Calculated properties

trigonal Au2 In1 La1 O4 (P-3m1, no. 164) was studied in DFT-PBEsol, where its elastic constant C33 equals 253.0 GPa, its elastic constant C44 equals 6.22 GPa and its Poisson's ratio (Hill average) equals 0.421.
Within DFT-PBEsol, rhombohedral Cs1 P1 Sr1 (R-3m, no. 166) is found to have an elastic constant C33 of 43.02 GPa, an elastic constant C44 of 9.24 GPa, a Poisson's ratio (Hill average) of 0.348, a longitudinal speed of sound in a polycrystal of 2.978 km/s, a transverse speed of sound in a polycrystal of 1.438 km/s and an elastic Debye temperature of 142.7 K.
Within DFT-PBEsol, trigonal C1 Nb1 Sn1 Zr1 (P-3m1, no. 164) is found to have an elastic constant C33 of 260.9 GPa, an elastic constant C44 of 111.9 GPa, a Poisson's ratio (Hill average) of 0.255, a longitudinal speed of sound in a polycrystal of 5.889 km/s, a transverse speed of sound in a polycrystal of 3.376 km/s and an elastic Debye temperature of 438.5 K.
Within DFT-PBEsol, trigonal Co2 P2 Ti1 (P-3m1, no. 164) is found to have an elastic constant C33 of 282.4 GPa, an elastic constant C44 of 105.0 GPa, a Drude plasma energy (mean over directions) of 3.922 eV, a Drude plasma energy (in the basal plane) of 3.715 eV, a Drude plasma energy (along c) of 4.306 eV and a resistivity times mean free path, ρλ (mean over directions) of 11.22 10⁻¹⁶ Ω m².
KGaGe (P63/mmc) was studied in DFT-PBEsol, where its elastic constant C33 equals 41.70 GPa, its elastic constant C44 equals 12.32 GPa, its Poisson's ratio (Hill average) equals 0.204, its longitudinal speed of sound in a polycrystal equals 4.200 km/s, its transverse speed of sound in a polycrystal equals 2.561 km/s and its elastic Debye temperature equals 279.0 K.
Within rev-vdW-DF2, trigonal Al1 Sb1 Se1 Si1 (P3m1, no. 156) is found to have an elastic constant C33 of 23.29 GPa, an elastic constant C44 of 7.56 GPa and a Poisson's ratio (Hill average) of 0.249.
Within DFT-PBEsol, Y2TeS (R3m) is found to have an elastic constant C33 of 146.8 GPa, an elastic constant C44 of 69.50 GPa, a Poisson's ratio (Hill average) of 0.250, a longitudinal speed of sound in a polycrystal of 5.068 km/s, a transverse speed of sound in a polycrystal of 2.926 km/s and an elastic Debye temperature of 335.5 K.
Within DFT-HSE06, tetragonal Al2 Ba3 Zn1 (P4/mmm, no. 123) is found to have an elastic constant C33 of 30.31 GPa, an elastic constant C44 of 20.86 GPa and a Poisson's ratio (Hill average) of 0.259.